Formula, Symmetry, System, Method, Remark, Result
gaseous In(C5Me5)Me2, -, name: dimethyl(pentamethylcyclopentadienyl)indium, ωB97M-V without VV10//ωB97X-D3(BJ), not checked against measurements, mean static electronic polarizability ⟨α⟩ 27.1 Å3
free pair of neutral oxygen and gallium atoms, -, "energies in the center-of-mass system, collision at zero impact parameter, lowest state found", scalar-relativistic MP2, "not checked against measurements; less sure, as one determinant describes the pair poorly", internuclear separation at closest approach for E = 3000 eV 0.2505 Å
gas-phase dissociative ionization e⁻ + AlH2(tBu) → AlH2 + tBu⁺ + 2 e⁻, -, -, B2GP-PLYP-D3(BJ)//ωB97X-D3(BJ), not checked against measurements, 0 K thermochemical limit for the reaction 9.57 eV
gaseous GeMe3(OSiMe3), -, name: trimethyl(trimethylsiloxy)germane, binary-encounter-Bethe (BEB) theory on Hartree-Fock orbitals with an ωB97M-V threshold, not checked against measurements, total electron impact ionisation cross-section at 10 eV 0.0653 Å²; total electron impact ionisation cross-section at 12 eV 0.553 Å²; total electron impact ionisation cross-section at 15 eV 2.22 Å²; total electron impact ionisation cross-section at 20 eV 8.03 Å²; total electron impact ionisation cross-section at 30 eV 16.4 Å²; total electron impact ionisation cross-section at 50 eV 23.3 Å²
"hydroxylated monoclinic ZrO2(-111), with 4.5 bridging OH per nm²", -, "F atom (in C2F3O2; bonded to C; one of 2 alike) of reacted CF3COOH (split into C2F3O2 (on Zr) and H (on O)), coverage 0.75 per nm²", r2SCAN ΔSCF on r2SCAN+rVV10 geometries, "its lab check passed, but had no case like this; other products may be lower", "F 1s core-level binding energy (CLBE, from the surface's pre-adsorption vacuum level, aligned to one measured peak) 693.53 eV"
"InGaZnO4 (amorphous, quench rate = 3 K/ps)", -, "Ga atom (bonded to 4 O; 3.43 Å from the defect) at an O vacancy holding one H (charge +1; as H on metal; the missing O was bonded to 2 In and 1 Ga; nearest metals Ga at 1.8 Å, In at 2.0 Å, In at 2.4 Å, Zn at 3.2 Å and Zn at 3.3 Å)", HSE06 on r2SCAN geometries, "such values missed their lab check; a learned potential made the glass; the sign means little, as η is near 1", ⁷¹Ga quadrupole coupling C_Q (eQV_zz/h) 17.3 MHz
a-Al2O3 functionalized with OH at 7.2 groups/nm², -, "C atom (bonded to 3 H and C; 0.8 Å above the adsorbate-free surface's top heavy atom) of intact adsorbed acetylacetone (enol), coverage = 0.90/nm2", r2SCAN on r2SCAN+rVV10 geometries, "one small patch, and a learned potential made the glass; the surface is metastable, as it has a lower form", "initial-state Bader charge of C (no core hole) 0.04 e; Bader atomic charge q(C) in the core-hole final state, hole charge counted -1.13 e; gain in QTAIM electron population of the adsorbate due to the core hole (exaggerates the charge transfer) 0.08"
free pair of neutral silicon and gallium atoms, -, "lowest state found, E(AB) − E(A) − E(B)", scalar-relativistic MP2, not checked against measurements, pair interaction energy at an interatomic distance of 0.5 Å 854.1 eV; pair interaction energy at an interatomic distance of 0.7 Å 283.6 eV; pair interaction energy at an interatomic distance of 0.8 Å 165.4 eV; pair interaction energy at an interatomic distance of 0.9 Å 101.0 eV; pair interaction energy at an interatomic distance of 1 Å 64.50 eV; pair interaction energy at an interatomic distance of 1.1 Å 42.27 eV
As dangling bond (backed by two Ga and one As) near the interface of Al2O3 on As-terminated GaAs(001), -, "1.2 Å into the GaAs from interface 1, the upper As-terminated (001) face of GaAs against Al2O3, total charge +1, reaction: As-H + H in a bond of the channel → bare As + H2", HSE06 + transition-state theory with a kT/h prefactor, one path at one site in one model; a route with other bond changes is lower; the bonds that change differ from those named; an end point may not be fully relaxed; not checked against measurements, "log10(k_f/s⁻¹) with zero-point energy correction at 125 °C -13.3; log10(k_f/s⁻¹) with zero-point energy correction at 400 °C -2.3; log10 of the reverse-reaction rate per second with zero-point vibrational energy correction, 125 °C 6.2; log10 of the reverse-reaction rate per second with zero-point vibrational energy correction, 400 °C 9.2"
"free-standing Hf0.5Zr0.5O2 slab (parent phase: tetragonal P42/nmc, orientation: (100), cation layers: 6)", -, "indexed with a = 3.6 Å, b = 3.6 Å, c = 5.2 Å, alternating Hf/Zr layers, no adsorbates", PBEsol on r2SCAN+rVV10 geometries, "not checked against measurements; the film left that phase as it relaxed, and what it became depends on the search", slab energy in excess of the bulk crystal divided by the total area of both surfaces 1.176 J/m^2; excess energy over the monoclinic bulk crystal (space group P21/c) 560.4 meV per cation; absolute vacuum-level difference between the two surfaces 0.00 eV
β-N4Si3, -, "C-C pair (C_N–C_Si), charge +2, spin 1/2, on the N site with 3 Si at a mean 1.73 Å, about Cs symmetry, nucleus: N with 3 Si at 1.73 to 1.76 Å, 3.04 Å from the atom with the most spin, mean of 2 alike", r2SCAN on HSE06 geometries, -, ¹⁴N nuclear quadrupole coupling constant -1.93 MHz; ∫(ρ↑ − ρ↓) dV over the atom's Voronoi cell 0.021 electrons
CuPt7, Fm-3m, r2SCAN-relaxed structure, PBEsol + Boltzmann transport with a constant mean free path, not checked against measurements, "Δρ_⊥/ρ_0 (orbital, averaged over three axes, Bλ = 100 T·nm) 4.8 %; Δρ_⊥/ρ_0 (orbital, averaged over three axes, Bλ = 1000 T·nm) 67 %; orbital Δρ/ρ (B ∥ I, three-axis average, Bℓ = 100 T nm) 3.3 %; orbital Δρ/ρ (B ∥ I, three-axis average, Bℓ = 1000 T nm) 43 %"
zinc-blende AsGa, -, "Ge substituting for As, lowest-energy configuration for each charge state", HSE06, -, "relaxation volume (charge state -1, electron reservoir at the VBM) 1.8 Å3; relaxation volume for q = -1, E_F at the CBM -17.0 Å3; dE_f/dε_∥ ((001) biaxial strain, tension positive, charge state -1, E_F = E_VBM) -9 meV/%; ∂E_form/∂ε for [110] uniaxial loading with free lateral relaxation, tensile strain positive, charge -1, Fermi energy at the VBM -4 meV/%"
AlRh, Pm-3m, vacant Al site, r²SCAN, -, relaxation volume in a 216-site supercell -6.7 Å3; shortest vacancy–Rh distance 2.59 Å
gaseous ZrF, -, name: zirconium monofluoride, ωB97M-V//ωB97X-D3(BJ), a ground state's spin is unsure, relative electronic energy of the quartet state (doublet = 0) 0.16 eV
the reaction Ir(EtCp)(cod)* → Ir(cyclo[CCH2CH2CHCHCH2CH2CH])(EtCp)* + H* on Ir(111) precovered with 5.0 O per nm², -, "1.61 nm² cell, cod: 1,5-cyclooctadiene", harmonic transition-state theory on rev-vdW-DF2, "this method missed its lab check on clean surfaces' barriers; the barrier may be too high, as the path starts above the reactants' lowest state; may be too fast, as any rise to the separated fragments isn't counted", log10 of the forward rate constant in s⁻¹ at 200 °C 4.8; log10 of the forward rate constant in s⁻¹ at 300 °C 6.2; log10 of the forward rate constant in s⁻¹ at 400 °C 7.3
reaction NH* → H* + N* on Sc/Si-terminated ScSi(010) (axes c < a < b), -, -, rev-vdW-DF2, this method missed its lab check; the program warned about an electronic state, activation energy from the adsorbed reactant 1.32 eV
polar orthorhombic (Pca21) HfO2 with uncompensated vacancies on 1.56% of the O sites, -, "(001) film at -2% biaxial strain, Hf32O63 cell, uniform polarization reversal with oxygen crossing the cation planes, through Pbcm", r²SCAN, the same calculation in r2SCAN+rVV10 missed its lab check; real films switch at far lower fields, "intrinsic coercive field for forward switching, from the steepest slope of the energy path 22.2 MV/cm; intrinsic E_c from the steepest slope of the path (backward) 22.2 MV/cm"
wurtzite AlN, -, "Li-O pair (Li_Al–O_N), lowest-energy configuration for each charge state", r²SCAN, the spin is unsure; not checked against measurements, "relaxation volume (charge state +1, electron reservoir at the VBM) 2.3 Å3; relaxation volume for q = +1, E_F at the CBM 9.0 Å3; dE_f/dε_∥ ((001) biaxial strain, tension positive, charge state +1, E_F = E_VBM) 14 meV/%; strain derivative of the defect formation energy for uniaxial stress along [100] (tensile strain positive), charge state +1, E_F at the VBM, minimum over defect orientations -13 meV/%; formation energy change per unit tensile strain under [100] uniaxial stress, highest value over orientations, q = +1, E_F at the valence band maximum 41 meV/%"
fluorosilicate glass (SiOF) with 7% F (modelled as Si36F8O68), -, "reaction Si-F + NH3 → Si-NH2 + HF of one molecule with one Si-F bond, at one 1.58 Å bond picked for a low transition state, with the attacked Si bonded to F at 1.58, O at 1.60, O at 1.61 and O at 1.62 Å, and the leaving F to Si at 1.58 Å, the 2nd of 2 such", rev-vdW-DF2 on r2SCAN+rVV10 geometries, the same calculation in r2SCAN+rVV10 missed its lab check on reaction energies; the glass is a bond-switching model, "reaction energy ΔE (from the isolated molecule and bare glass, byproduct released as gas, negative if favorable) 0.66 eV"
SiF2 on clean Mo(110), -, "molecular adsorption, coverage 0.89 nm⁻²", r2SCAN+rVV10, -, closest bonding distance of adsorbate Si to surface Mo 2.45 Å; closest bonding distance of adsorbate F to surface Mo 2.40 Å; largest change in d(Si–F) from the free to the adsorbed molecule 0.077 Å
non-crystalline In–Ga–Zn oxide with [In]:[Ga]:[Zn] = 3:1:1, -, "O atom (of a hydroxyl; neighbours In at 2.14 Å (which has 6 O), In at 2.17 Å (6 O); H at 0.968 Å; 0.97 Å from the defect) at interstitial H (charge -1; as a hydroxyl; nearest metals In at 2.7 Å, In at 2.8 Å, In at 2.9 Å, Ga at 2.9 Å and Zn at 3.1 Å)", r²SCAN, "not checked against measurements; a learned potential made the glass; it may ionize in a larger cell; metals trap two of the electrons, and in HSE06 such forms are almost never as stable as charge +1; includes a lasting rearrangement of the glass; without the cell's charged background, about 0.2 eV higher per unit of positive charge; with the core hole its sign may differ", "initial-state chemical shift of the O 1s binding energy from its mean in the defect-free film 0.58 eV; O 1s BE shift (initial state only, same atom, defective minus pristine) 0.82 eV"
reaction between surface-bound AlI and H that leaves Al and HI adsorbed on an Al3Ti(110) surface terminated by aluminum, -, -, rev-vdW-DF2, "this method missed its lab check; only an estimate, as no saddle converged", barrier height from the separately adsorbed reactants 1.98 eV
a-InZnO (In:Zn = 1:1), -, "O atom (bonded to 3 In and 1 Zn; 3.87 Å from the defect) at interstitial H (charge -1; as a hydroxyl; nearest metals Zn at 2.4 Å, Zn at 2.5 Å, In at 2.5 Å, In at 2.6 Å and In at 2.7 Å)", r²SCAN, "such values missed their lab check; a learned potential made the glass; it may ionize in a larger cell; metals trap two of the electrons, and in HSE06 such forms are almost never as stable as charge +1; includes a lasting rearrangement of the glass", ¹⁷O NMR quadrupolar coupling parameter C_Q 3.01 MHz; electric-field-gradient (EFG) asymmetry η 0.42
single Sb atom adsorbed on a free-standing 1H-MoS2 monolayer containing one substitutional Re at one Mo site, -, -, r2SCAN+rVV10, this method missed its lab check; may not be converged, saddle-point energy for permeation relative to the free atom 5.03 eV; energy of the penetration transition state referenced to bulk Sb 7.82 eV; energy of the penetration transition state referenced to the adatom on the pristine sheet 5.30 eV
a (100) superlattice of rutile TiO2 and SnO2, -, "3 and 3 cation planes in turn, stress-free, space group P2", r2SCAN+rVV10, not checked against measurements, ECoN(Sn) 6; maximum tin offset with respect to its site in the ideal structure 0.11 Å; maximum oxygen offset with respect to its site in the ideal structure 0.15 Å
"bare Si0.5Ge0.5(100), with buckled dimers (p(2×2)) versus amorphous SiO2 with 4.1 OH per nm²", -, "initial uptake of (tert-butyl)phosphine with no inhibitor, under 10 Pa of precursor", transition-state theory on r2SCAN+rVV10 (no better than guessing on published processes), "this method missed its lab check on sticking probabilities; first steps on ideal surfaces, not a film's selectivity; one patch of a glass that a learned potential made; the limits are for a further step that takes 1 s or no time; the slab has a lower form; this approach missed its lab check on selectivity; uptake on SiO2 may be too low; uptake on bare SiGe may be too low", log10[r_uptake(bare SiGe)/r_uptake(SiO2)] at 400 °C (lower bound) 15.6; log10[r_uptake(bare SiGe)/r_uptake(SiO2)] at 500 °C (lower bound) 12.0; log10[r_uptake(bare SiGe)/r_uptake(SiO2)] at 600 °C (lower bound) 9.2; upper limit at 400 °C of the common logarithm of the rate of uptake on the bare SiGe surface normalised to that on SiO2 20.6; upper limit at 500 °C of the common logarithm of the rate of uptake on the bare SiGe surface normalised to that on SiO2 18.5; upper limit at 600 °C of the common logarithm of the rate of uptake on the bare SiGe surface normalised to that on SiO2 16.9
gaseous BFI⁻, -, "singlet, anion of: fluoroiodoboron", ωB97X-D3(BJ), -, harmonic wave number ν̃ of vibration 1 of 3 in order of increasing energy 116 cm^-1; harmonic wave number ν̃ of vibration 2 of 3 in order of increasing energy 266 cm^-1; harmonic wave number ν̃ of vibration 3 of 3 in order of increasing energy 1271 cm^-1
the gas-phase reaction PH2(nPr) → PH3 + propene, -, -, transition-state theory on CCSD(T)//PBE0-D3(BJ), not checked against measurements, log10[k∞(200 °C)/s⁻¹] -18.5; log10[k∞(300 °C)/s⁻¹] -12.9; log10[k∞(400 °C)/s⁻¹] -8.9
gaseous AlO(OH), -, name: hydroxooxoaluminium, ωB97X-D3(BJ), -, Hirshfeld charge of the aluminum atom 0.79 e; Hirshfeld net atomic charge of the lone O substituent at the central Al -0.59 e; Hirshfeld charge of the hydroxo ligand -0.19 e
"aqueous conversion of [MoF3(OH)(H2O)2] (distorted octahedral, triplet) to [MoF3(OH)(H2O)] (trigonal bipyramidal, triplet)", -, stoichiometry completed with H₂O(l), PBE0-D3(BJ)/SMD//B3LYP-D4 with no outer waters, not checked against measurements, standard-state Gibbs free energy change (25 °C) 18.4 kJ mol⁻¹
"TiN (100) surface, bare before adsorption, with 5.6 × 10¹⁴ Cl atoms/cm² adsorbed", -, "removal of one surface atom as TiCl4(g), simulation cell with a 0.71 nm² cross-section parallel to the surface", rev-vdW-DF2//r2SCAN+rVV10, not checked against measurements; an upper bound, "lowest removal energy found among the sites, with any ligands supplied by the surface 4.73 eV"